First-principles data

With r²SCAN, we obtain for ordered W₀.₅Mo₀.₅C (Imm2) a W 5d PDOS per atom integrated over occupied states of 4.6, a W 5d-band center vs. EF (occupied states) of -4.14 eV, a Mo 4d PDOS per atom integrated over occupied states of 4.9, a Mo 4d-band center vs. EF (occupied states) of -3.79 eV, a C 2p PDOS per atom integrated over occupied states of 3.2 and a C 2p-band center vs. EF (occupied states) of -4.31 eV.